DFT results

Within LAK + Landauer transport, the P-decorated (10-11)[1-210] symmetric tilt grain boundary in hcp Ru (substitutional (Ru replaced), solute loading 2.53 atoms per nm²) (remark: the same calculation in r2SCAN missed its lab check on pure metals' clean boundaries; may not be converged) is found to have a solute contribution to the specific grain boundary resistance of 0.251 fΩ m², a RA of 0.539 fΩ m², a mean reflection coefficient for electrons of 46.7 % and a Landauer conductance per unit cross-sectional area of 0.8664 ×10¹⁵ S/m². F_i at the fcc Cu asymmetric Σ75 (3 -4 0)/(2 -11 10) GB (52.2° misorientation) (number 2 of 62 candidate sites, most stable first, ranked by a machine-learned force field, solute areal density 1.04 nm⁻²) was studied in LAK + Landauer transport (remark: the same calculation in r2SCAN missed its lab check on pure metals' clean boundaries; the solute changed the boundary's structure), where its solute contribution to the specific grain boundary resistance equals 0.075 fΩ m², its RA equals 0.277 fΩ m², its mean reflection coefficient for electrons equals 24.4 % and its Landauer conductance per unit cross-sectional area equals 0.8816 ×10¹⁵ S/m².